LDA gives Ti4C3N in #166 a K0 of 292 GPa.